First-principles data

| Compound | Symmetry | Method | Result | expt. |
|---|---|---|---|---|
| pyrite-type palladium diantimonide | - | r2SCAN+rVV10 | mass per unit volume 8.48 g/cm3; decomposition energy ΔE_d (compound minus competing phases) -55 meV atom⁻¹; cohesive energy per atom 3.70 eV/atom; density of states at the Fermi level 0.29 per eV per atom | density 8.625 g/cm³ (pyrite, 298 K) |
| RbKCoO3 | Ama2, orthorhombic | r2SCAN+U | mass per unit volume 3.39 g/cm3; decomposition energy ΔE_d (compound minus competing phases) 29 meV atom⁻¹ | - |